DFT results

| Compound | Method | Remark | Real part of the refractive index at 1550 nm |
|---|---|---|---|
| amorphous Ga$_{17}$As$_{48}$Se$_{35}$ | r²SCAN with HSE06's shift | a learned potential made the glass | 3.201 |
| amorphous Sb22Ge21As19Se38 | r²SCAN with HSE06's shift | a learned potential made the glass | 3.827 |
| amorphous Ga$_{6}$Ge$_{5}$Te$_{78}$Se$_{11}$ | r²SCAN with HSE06's shift | a learned potential made the glass | 4.543 |
| amorphous Ge$_{42}$Te$_{27}$Se$_{31}$ | r²SCAN with HSE06's shift | a learned potential made the glass | 3.647 |
| amorphous Sb$_{5}$Se$_{95}$ | r²SCAN with HSE06's shift | a learned potential made the glass | 2.723 |
| amorphous Ge$_{27}$Te$_{51}$Se$_{22}$ | r²SCAN with HSE06's shift | a learned potential made the glass | 3.676 |
| amorphous As13Ge11Se76 | r²SCAN with HSE06's shift | a learned potential made the glass | 2.590 |
| amorphous Ge$_{33}$Si$_{33}$Te$_{34}$ | r²SCAN with HSE06's shift | a learned potential made the glass | 4.148 |